Calculated properties

Compound	Space group	Theory	ΔHf [eV per atom]
Pd₂CuSn₂	P3̄m1	BEEF-vdW	-0.3